Calculated properties

Crystal  System  Theory  ²⁷Al quadrupolar coupling constant [MHz]  Local spin population from Voronoi analysis [electrons]
alpha-Al₂O₃  complex formed by a hafnium substitutional on aluminum and a hafnium substitutional on aluminum, charge +1, spin 1/2, about D3 symmetry, nucleus: Al with 6 O at 1.84 to 1.97 Å, 3.27 Å from the atom with the most spin, mean of 6 alike  PBEsol on HSE06 geometries  2.17  0.000